First-principles data

a photodiode's simulation (drift-diffusion, with HSE06's gap and AMSET on r²SCAN's bands) predicts that InGeAsS (P63mc, no. 186) (wavelength: 580, thickness: 500, diameter: 5, bias: 0, gap: HSE06, bands: semilocal) has a photodiode bandwidth of 37.76 GHz, a quantum efficiency at 580 nm of 82 %, a bandwidth-efficiency product of 30.97 GHz and a saturation current density of 5921.6 A/cm².
a photodiode's simulation (drift-diffusion from r²SCAN+rVV10 and HSE06, with an input set by hand) predicts that RhIrSe3 (R-3, no. 148) (wavelength: 980, thickness: 1500, diameter: 20, bias: 2, gap: HSE06, bands: hse06, electron mobility: 90, hole mobility: 480) (remark: with an input set by hand) has a photodiode bandwidth of 12.52 GHz, a quantum efficiency at 980 nm of 100 %, a bandwidth-efficiency product of 12.50 GHz and a saturation current density of 1540.2 A/cm².